At the r²SCAN+rVV10 level, a surface Al atom (bonded to 3 O, and to O of the adsorbate; 0.1 Å below the adsorbate-free surface's top heavy atom) beside intact adsorbed acetylacetone (enol) on clean amorphous Al₂O₃ (adsorption density 0.90 nm⁻²) (remark: one small patch, and a learned potential made the glass; at best metastable, as a reacted form is lower) shows a shortest Al–O bond of 1.69 Å, an Al-O bond length (max) of 1.79 Å and a distance from surface Al to the bonded O atom of the adsorbate of 1.75 Å.